Calculations on ReO3-type uranic oxide with r2SCAN meta-GGA yield a mean Bader basin volume (U) of 14.5 Å³ and a mean Bader basin volume (O) of 17.2 Å³.
With r2SCAN+rVV10, we obtain for BS (R3m) a mean Bader basin volume (B) of 5.2 Å³ and a mean Bader basin volume (S) of 22.3 Å³.
With r2SCAN meta-GGA, we obtain for Sc₂YLa (No. 65) a mean Bader basin volume (La) of 33.4 Å³, a mean Bader basin volume (Y) of 25.4 Å³ and a mean Bader basin volume (Sc) of 29.5 Å³.
Calculations on Pd₄HfSc (No. 12) with r2SCAN meta-GGA yield a mean Bader basin volume (Sc) of 10.2 Å³, a mean Bader basin volume (Hf) of 12.9 Å³ and a mean Bader basin volume (Pd) of 19.4 Å³.
Calculations on BaAl2Se4 (Cccm) with r2SCAN+rVV10 yield a mean Bader basin volume (Ba) of 27.9 Å³, a mean Bader basin volume (Al) of 6.0 Å³ and a mean Bader basin volume (Se) of 39.0 Å³.
Calculations on VB₂F₈ (No. 15) with r2SCAN+U yield a mean Bader basin volume (V) of 10.7 Å³, a mean Bader basin volume (B) of 1.0 Å³ and a mean Bader basin volume (F) of 15.0 Å³.
Calculations on Rh2CuGa (Fm-3m) with r2SCAN meta-GGA yield a mean Bader basin volume (Rh) of 15.6 Å³, a mean Bader basin volume (Cu) of 10.3 Å³ and a mean Bader basin volume (Ga) of 10.7 Å³.
Calculations on Sn₆Ni₄Sc (No. 121) with r2SCAN meta-GGA yield a mean Bader basin volume (Sc) of 12.9 Å³, a mean Bader basin volume (Ni) of 14.5 Å³ and a mean Bader basin volume (Sn) of 23.0 Å³.
With r2SCAN meta-GGA, we obtain for Pt₁₂Si₅ (No. 87) a mean Bader basin volume (Pt) of 17.5 Å³ and a mean Bader basin volume (Si) of 8.1 Å³.
Calculations on Ni₁₀HfSc (No. 47) with r2SCAN meta-GGA yield a mean Bader basin volume (Sc) of 10.7 Å³, a mean Bader basin volume (Hf) of 13.5 Å³ and a mean Bader basin volume (Ni) of 12.5 Å³.
Calculations on BaTe3 (P-421m) with r2SCAN+rVV10 yield a mean Bader basin volume (Ba) of 27.9 Å³ and a mean Bader basin volume (Te) of 37.4 Å³.
Calculations on LaCoGa2 (Cmcm) with r2SCAN meta-GGA yield a mean Bader basin volume (La) of 22.2 Å³, a mean Bader basin volume (Co) of 15.5 Å³ and a mean Bader basin volume (Ga) of 18.5 Å³.
With r2SCAN meta-GGA, we obtain for Pd₂IrMg₃ (No. 65) a mean Bader basin volume (Mg) of 5.2 Å³, a mean Bader basin volume (Ir) of 27.6 Å³ and a mean Bader basin volume (Pd) of 24.2 Å³.
With r2SCAN+rVV10, we obtain for CuTeSe₂ (No. 8) a mean Bader basin volume (Cu) of 14.5 Å³, a mean Bader basin volume (Te) of 30.9 Å³ and a mean Bader basin volume (Se) of 27.7 Å³.
With r2SCAN meta-GGA, we obtain for Ga₂Cu₂ScY (No. 164) a mean Bader basin volume (Y) of 16.4 Å³, a mean Bader basin volume (Sc) of 10.9 Å³, a mean Bader basin volume (Cu) of 18.6 Å³ and a mean Bader basin volume (Ga) of 21.0 Å³.
With r2SCAN meta-GGA, we obtain for Na₃SnSiO₇B (No. 11) a mean Bader basin volume (Na) of 8.7 Å³, a mean Bader basin volume (Sn) of 10.0 Å³, a mean Bader basin volume (Si) of 2.8 Å³, a mean Bader basin volume (B) of 1.8 Å³ and a mean Bader basin volume (O) of 16.8 Å³.